K2NiF4-type Rb2ZnF4 in I4/mmm was studied in DFT (r2SCAN), where its crystallographic density D$_{x}$ equals 4.44 g/cc, its E$_{compound}$ − E$_{competing}$ phases equals -12 meV per atom and its cohesive energy (E$_{coh}$) equals 3.78 eV atom⁻¹. SrCe$_{4}$Rh$_{5}$ in Cmcm, #63 was studied in DFT (PBE), where its crystallographic density D$_{x}$ equals 8.39 g/cc, its E$_{compound}$ − E$_{competing}$ phases equals 16 meV per atom, its cohesive energy (E$_{coh}$) equals 5.42 eV atom⁻¹ and its DOS at the Fermi level equals 1.52 per eV per atom. YIr$_{3}$B$_{2}$ in P6/mmm, #191 was studied in DFT (r2SCAN), where its crystallographic density D$_{x}$ equals 14.21 g/cc, its E$_{compound}$ − E$_{competing}$ phases equals 12 meV per atom, its cohesive energy (E$_{coh}$) equals 7.05 eV atom⁻¹ and its DOS at the Fermi level equals 0.30 per eV per atom. Cd2SnF6 in P-31m was studied in r2SCAN+rVV10, where its crystallographic density D$_{x}$ equals 5.38 g/cc, its E$_{compound}$ − E$_{competing}$ phases equals 108 meV per atom and its cohesive energy (E$_{coh}$) equals 3.66 eV atom⁻¹. ilmenite KSbO$_{3}$ was studied in DFT (r2SCAN), where its crystallographic density D$_{x}$ equals 4.50 g/cc, its E$_{compound}$ − E$_{competing}$ phases equals -81 meV per atom and its cohesive energy (E$_{coh}$) equals 4.14 eV atom⁻¹. SrSn$_{2}$As$_{2}$ in R$\bar{3}$m, #166 was studied in r2SCAN+rVV10, where its crystallographic density D$_{x}$ equals 5.73 g/cc, its E$_{compound}$ − E$_{competing}$ phases equals -30 meV per atom, its cohesive energy (E$_{coh}$) equals 3.65 eV atom⁻¹ and its DOS at the Fermi level equals 0.02 per eV per atom. ZrNi$_{2}$P$_{2}$ in I4/mmm, #139 was studied in DFT (r2SCAN), where its crystallographic density D$_{x}$ equals 6.97 g/cc, its E$_{compound}$ − E$_{competing}$ phases equals 101 meV per atom, its cohesive energy (E$_{coh}$) equals 5.26 eV atom⁻¹ and its DOS at the Fermi level equals 0.30 per eV per atom. Within DFT (r2SCAN), tetragonal TiRh is found to have a crystallographic density D$_{x}$ of 8.50 g/cc, an E$_{compound}$ − E$_{competing}$ phases of 24 meV per atom, a cohesive energy (E$_{coh}$) of 5.85 eV atom⁻¹ and a DOS at the Fermi level of 1.12 per eV per atom. As measured, TiRh (phase not stated) has a density of 8.31 g/cm³. Within DFT (r2SCAN), Zr$_{2}$SiAs$_{3}$ in Pmc2$_{1}$, #26 is found to have a crystallographic density D$_{x}$ of 6.48 g/cc, an E$_{compound}$ − E$_{competing}$ phases of 19 meV per atom, a cohesive energy (E$_{coh}$) of 5.02 eV atom⁻¹ and a DOS at the Fermi level of 0.20 per eV per atom. YSb$_{2}$O$_{4}$Cl in P4/mmm, #123 was studied in DFT (r2SCAN), where its crystallographic density D$_{x}$ equals 5.73 g/cc, its E$_{compound}$ − E$_{competing}$ phases equals 29 meV per atom and its cohesive energy (E$_{coh}$) equals 4.94 eV atom⁻¹. Within DFT (PBEsol), FeSbS in P2$_{1}$/c, #14 is found to have a crystallographic density D$_{x}$ of 7.27 g/cc. When FeSbS (P21/c) is measured, the density is 6.978 g/cm³ (gudmundite, 298 K, X-ray diffraction). Bi$_{2}$Si$_{3}$As$_{2}$O$_{12}$ in I2$_{1}$3, #199 was studied in DFT (r2SCAN), where its crystallographic density D$_{x}$ equals 5.19 g/cc and its cohesive energy (E$_{coh}$) equals 5.19 eV atom⁻¹. SrAgSF in P4/nmm was studied in DFT (r2SCAN), where its crystallographic density D$_{x}$ equals 5.43 g/cc, its E$_{compound}$ − E$_{competing}$ phases equals -16 meV per atom and its cohesive energy (E$_{coh}$) equals 4.39 eV atom⁻¹. Within r2SCAN+rVV10, KCuSc$_{2}$Te$_{4}$ in P2/m, #10 is found to have a crystallographic density D$_{x}$ of 5.13 g/cc and a cohesive energy (E$_{coh}$) of 4.13 eV atom⁻¹. Cd2GeO4 in Cmcm was studied in DFT (r2SCAN), where its crystallographic density D$_{x}$ equals 6.42 g/cc, its E$_{compound}$ − E$_{competing}$ phases equals 32 meV per atom and its cohesive energy (E$_{coh}$) equals 4.02 eV atom⁻¹. In the lab, Cd2GeO4 (olivine, Pnma) shows a density of 6.4 g/cm³ (direct density measurement). Within DFT (r2SCAN), HfVCrGa4 in P4/nmm is found to have a crystallographic density D$_{x}$ of 8.63 g/cc, an E$_{compound}$ − E$_{competing}$ phases of 31 meV per atom, a cohesive energy (E$_{coh}$) of 4.03 eV atom⁻¹ and a DOS at the Fermi level of 0.21 per eV per atom.